Compound	Symmetry	System	Functional	E_form of a 5 nm particle from MLFF-relaxed slabs not re-relaxed in DFT [eV per atom]
trigonal Ti5Hg2N4	P-3m1	-	r2SCAN, with faces that a learned potential relaxed and DFT didn't	-1.292
trigonal Zr2CH	P3m1	face: (0 0 1)	r2SCAN, with faces that a learned potential relaxed and DFT didn't	-0.600
orthorhombic NiNdSi2	Cmcm	face: (0 1 0)	r2SCAN, with faces that a learned potential relaxed and DFT didn't	-0.625
tetragonal CuEuSeF	P4/nmm	-	r2SCAN, with faces that a learned potential relaxed and DFT didn't	-2.108